First-principles data

Task: estimate the DFT (r2SCAN) result for NiAs-type FeSb (space group P63/mmc).
Answer: magnetisation μ0M in r2SCAN 0.00 T

Task: estimate the r2SCAN+D4 result for the (10-1) monoclinic C<sub>12</sub>N<sub>2</sub>Br<sub>2</sub>F<sub>8</sub> surface (space group P2<sub>1</sub>/c).
Answer: surface energy 0.1 J/m2

Q: What does r2SCAN+rVV10 give for orthorhombic CuSbS (space group Pnma)?
A: The net moment is 0.0 μB/atom.

Q: What does DFT (r2SCAN) give for tetragonal Zr<sub>2</sub>Ge (space group I4/mcm)?
A: The density is 7.05 g/cm³, the energy above competing phases is -25 meV/atom, the cohesive energy is 5.89 eV/atom and the states at Fermi level is 0.46 per eV per atom.

Task: estimate the DFT (r2SCAN) result for the (11-20) rhombohedral Al<sub>2</sub>Fe<sub>15</sub>Nd<sub>2</sub> surface (space group R-3m).
Answer: surface energy 1.8 J/m2

Q: What does the RPA on the spins' coupling (on r2SCAN+U's orbitals) give for MnCrF5 (space group C2/c) (remark: too small to rank the orders)?
A: The lead of parallel spins by the RPA is -2 meV per magnetic atom.

Q: What does r2SCAN+U give for orthorhombic TbCuSO<sub>7</sub>H<sub>3</sub> (space group Pnma)?
A: The bulk modulus is 85 GPa.

Q: What does DFT (r2SCAN) give for the (114) surface of Mg4Rh3Au (space group I4/mmm)?
A: The work function is 4.2 eV.

Task: estimate the hybrid DFT (HSE06) result for orthorhombic BaB<sub>2</sub>Se<sub>6</sub> (space group Cmce).
Answer: calculated band gap 2.7 eV

Q: What does DFT (r2SCAN) give for ilmenite-type NbNaO<sub>3</sub>?
A: The energy of formation is -2.7 eV/atom.
In experiments on NbNaO3 (Pbcm), the formation enthalpy is -2.7277 eV/atom (298 K).

Q: What does r2SCAN+rVV10 give for ScSb5O9 (space group Cm)?
A: The net moment is 0.0 μB/atom.

Q: What does DFT (r2SCAN) give for the (310) surface of Ta2CrB2 (space group P4/mbm) (no spin)?
A: The surface energy is 3.9 J/m2.

Q: What does band alignment in G0W0 (on r2SCAN's bands) give for the (001) triclinic LaI<sub>4</sub> surface (space group P-1)?
A: The ionisation energy by G0W0 is 7.62 eV and the electron affinity by G0W0 is 4.76 eV.

Q: What does DFT (r2SCAN) give for monoclinic IrLa<sub>2</sub>O<sub>6</sub> (space group P2<sub>1</sub>/c)?
A: The bulk modulus is 81 GPa.

Q: What does DFT (r2SCAN) give for cubic SnF<sub>3</sub> (space group Fm-3m)?
A: The net moment is 0.0 μB/atom.

Task: estimate the r2SCANh result for CdMnTe2 (space group R3m).
Answer: energy of formation -0.7 eV/atom